Computed values

Calculations on the elementary step Si2H6* → SiH3SiH2* + H* on the Si termination of TaSi2(10-12) at 6.5 nm⁻² I precoverage (periodic surface cell of 1.53 square nanometres) with RPBE//rev-vdW-DF2 (remark: the surface itself rearranges; the layer rearranges into a higher form than its reference, and a lower one may exist; the search may have missed a lower arrangement of the layer; any barrier to entering the layer is left out) yield an ETS relative to the gas-phase reactant of 2.14 eV.
With RPBE//rev-vdW-DF2, we obtain for the decomposition of surface-bound CH3CH2OH to surface-bound CH3CH2O and H on Mo(110) with 3.6 coadsorbed PF3 per nm² (periodic surface cell of 1.12 square nanometres) (remark: any barrier to entering the layer is left out) an ETS relative to the gas-phase reactant of 0.04 eV.
Calculations on CH3OH(ads) → CH3O(ads) + H(ads) on Ru(0001) at a Cl precoverage of 5.9 nm⁻² (periodic surface cell of 1.02 square nanometres) with optB88-vdW//rev-vdW-DF2 (remark: the same calculation in rev-vdW-DF2 missed its lab check on clean surfaces' barriers; any barrier to entering the layer is left out) yield an ETS relative to the gas-phase reactant of 0.03 eV.
Calculations on the formation of SiHCl2* and Cl* from SiHCl3* on the Ni/Si-terminated NiSi(111) slab with CO preadsorbed at a surface density of 8.6 nm⁻² (periodic surface cell of 1.16 square nanometres) with rev-vdW-DF2 (remark: this method missed its lab check on clean surfaces' barriers; the barrier may be too high, as the path starts above the reactants' lowest state; the surface itself rearranges; the layer rearranges into a higher form than its reference, and a lower one may exist; further bonds break past the saddle) yield an ETS relative to the gas-phase reactant of 2.03 eV and a transition-state destabilisation relative to the clean surface, both energies referenced to the gas (positive = less stable) of 1.76 eV.
With RPBE//rev-vdW-DF2, we obtain for the reaction SiH3CH3* → CH3* + SiH3* on Si-terminated CoSi2(111) precovered with 3.4 (EtCp) per nm² (periodic surface cell of 1.49 square nanometres) (remark: the layer has a lower arrangement that the search missed; only an estimate, as no saddle converged) an ETS relative to the gas-phase reactant of 4.05 eV.
With rev-vdW-DF2, we obtain for CH3OH(ads) → CH2OH(ads) + H(ads) on Ir(111) at an O precoverage of 9.7 nm⁻² (periodic surface cell of 1.03 square nanometres) (remark: this method missed its lab check on clean surfaces' barriers; the barrier may be too high, as the path starts above the reactants' lowest state; the layer rearranges into a higher form than its reference, and a lower one may exist; the search may have missed a lower arrangement of the layer) an ETS relative to the gas-phase reactant of 0.67 eV and a transition-state destabilisation relative to the clean surface, both energies referenced to the gas (positive = less stable) of 0.66 eV.
With optB88-vdW//rev-vdW-DF2, we obtain for the reaction CoCp2* → Co(cyclo[CCHCHCHCH])(Cp)* + H* on Co/Si-terminated CoSi(100) precovered with 5.1 CH3 per nm² (1.56 nm² cell) (remark: the same calculation in rev-vdW-DF2 missed its lab check on clean surfaces' barriers; any barrier to entering the layer is left out) an ETS relative to the gas-phase reactant of -0.87 eV.
Calculations on breakdown of RhCl(PF3)2* into RhCl(PF3)* and PF3* on an Rh(211) surface carrying a preadsorbed B layer of 11.2 atoms per nm² (periodic surface cell of 1.78 square nanometres) with r2SCAN+rVV10//rev-vdW-DF2 (remark: the same calculation in rev-vdW-DF2 missed its lab check on clean surfaces' barriers; the surface itself rearranges; the slab's lower magnetic state isn't used) yield an ETS relative to the gas-phase reactant of -4.48 eV.
With r2SCAN+rVV10//rev-vdW-DF2, we obtain for the reaction Mo(C6H6)2* → Mo(cyclo[CCHCHCHCHCH])(C6H6)* + H* on Si-terminated tetragonal MoSi2(112) precovered with 19.4 Mo per nm² (1.65 nm² cell) (remark: the same calculation in rev-vdW-DF2 missed its lab check on clean surfaces' barriers; the barrier may be far too high, as the path may not begin at the reactant's lowest pose; the surface itself rearranges) an ETS relative to the gas-phase reactant of -5.53 eV.
With RPBE//rev-vdW-DF2, we obtain for the reaction SiCl4* → SiCl3* + Cl* on Si-terminated MnP-type RhSi(011) (axes b < a < c) precovered with 10.1 F per nm² (periodic surface cell of 1.58 square nanometres) (remark: the layer has a lower arrangement that the search missed; the saddle has no imaginary mode on a rigid slab; the surface itself rearranges; counts from the reactant's rearranged layer; the top may be too high, as its layer is in a higher form than the reactant's; may include a further rebuilding of the surface; the saddle is mainly another motion than the bond's breaking) an ETS relative to the gas-phase reactant of 2.97 eV and a transition-state destabilisation relative to the clean surface, both energies referenced to the gas (positive = less stable) of 1.54 eV.
With optB88-vdW//rev-vdW-DF2, we obtain for the elementary step SiH2I2* → SiH2I* + I* on the Si termination of NiSi2(111) at 8.7 nm⁻² Cl precoverage (periodic surface cell of 1.15 square nanometres) (remark: the same calculation in rev-vdW-DF2 missed its lab check on clean surfaces' barriers; the barrier may be too high, as the path starts above the reactants' lowest state; the surface itself rearranges; the layer rearranges into a higher form than its reference, and a lower one may exist) an ETS relative to the gas-phase reactant of 2.01 eV.
Calculations on Si2Cl6(ad) → 2 SiCl3(ad) on Si-terminated NbSi2(10-12), precovered with 5.2 Br per nm² (periodic surface cell of 1.53 square nanometres) with rev-vdW-DF2 (remark: this method missed its lab check on clean surfaces' barriers; the barrier may be too low, as DFT didn't follow the whole path) yield an ETS relative to the gas-phase reactant of 0.97 eV.
Calculations on SiH3CH3(ads) → SiH2CH3(ads) + H(ads) on TiSi2(111) (C54 phase, Si termination, I precoverage 5.9 nm⁻²) (periodic surface cell of 1.36 square nanometres) with RPBE//rev-vdW-DF2 (remark: the layer has a lower arrangement that the search missed; the layer rearranges into a higher form than its reference, and a lower one may exist) yield an ETS relative to the gas-phase reactant of 1.51 eV.
Calculations on the fragmentation of surface-bound Al(CH3)3 into Al(CH3)2 and CH3 adsorbates on Al-terminated Al3Ta(110) after preadsorption of 15.1 × 10¹⁴ F atoms/cm² (periodic surface cell of 1.4 square nanometres) with optB88-vdW//rev-vdW-DF2 (remark: the same calculation in rev-vdW-DF2 missed its lab check on clean surfaces' barriers; the layer has a lower arrangement that the search missed; the surface itself rearranges; counts from the reactant's rearranged layer; the top may be too high, as its layer is in a higher form than the reactant's; the search may have missed a lower arrangement of the layer; may include a further rebuilding of the surface; the path may rise further; any barrier to entering the layer is left out; only an estimate, as no saddle converged) yield an ETS relative to the gas-phase reactant of -0.69 eV.
With optB88-vdW//rev-vdW-DF2, we obtain for the reaction AlI3* → AlI2* + I* on Al-terminated θ-CuAl2(001) precovered with 15.7 Al per nm² (periodic surface cell of 1.46 square nanometres) (remark: the same calculation in rev-vdW-DF2 missed its lab check on clean surfaces' barriers) an ETS relative to the gas-phase reactant of -1.86 eV.
With rev-vdW-DF2, we obtain for H transfer to the surface (SiH2I2* → SiHI2* + H*) on the Si-terminated (112) slab of tetragonal WSi2 with a preadsorbed Br layer of 6.4 atoms nm⁻² (periodic surface cell of 1.24 square nanometres) (remark: this method missed its lab check on clean surfaces' barriers; the layer has a lower arrangement that the search missed; the surface itself rearranges; the layer rearranges into a higher form than its reference, and a lower one may exist) an ETS relative to the gas-phase reactant of 1.27 eV.
With RPBE//rev-vdW-DF2, we obtain for AlI3* decomposition to AlI2* + I* over Al/Rh-terminated RhAl(110) with 15.8 atoms/nm² of predeposited rhodium (periodic surface cell of 1.01 square nanometres) (remark: the surface itself rearranges) an ETS relative to the gas-phase reactant of -2.90 eV.
Calculations on the reaction Ni(CH2CHCH2)(Cp)* → Ni(Cp)* + CH2CHCH2* on Al/Ni-terminated NiAl(110) precovered with 12.8 Al per nm² (periodic surface cell of 0.94 square nanometres) with r2SCAN+rVV10//rev-vdW-DF2 (remark: the same calculation in rev-vdW-DF2 missed its lab check on clean surfaces' barriers; the barrier may be far too high, as the path may not begin at the reactant's lowest pose; the surface itself rearranges) yield an ETS relative to the gas-phase reactant of -0.21 eV.
Calculations on the reaction Ru(EtCp)2* → Ru(cyclo[C(CHCH3)CHCHCHCH])(EtCp)* + H* on Al-terminated RuAl(100) precovered with 1.9 (EtCp) per nm² (periodic surface cell of 1.61 square nanometres) with RPBE//rev-vdW-DF2 (remark: the layer has a lower arrangement that the search missed; the layer rearranges into a higher form than its reference, and a lower one may exist; the search may have missed a lower arrangement of the layer) yield an ETS relative to the gas-phase reactant of 3.12 eV and a transition-state destabilisation relative to the clean surface, both energies referenced to the gas (positive = less stable) of 1.30 eV.
With rev-vdW-DF2, we obtain for HF(ads) → F(ads) + H(ads) on Al/Ir-terminated IrAl(110) with a preadsorbed F coverage of 11.7 nm⁻² (periodic surface cell of 1.02 square nanometres) (remark: this method missed its lab check on clean surfaces' barriers; the layer has a lower arrangement that the search missed; the surface itself rearranges; counts from the reactant's rearranged layer; the top may be too high, as its layer is in a higher form than the reactant's; may include a further rebuilding of the surface; any barrier to entering the layer is left out) an ETS relative to the gas-phase reactant of 0.01 eV.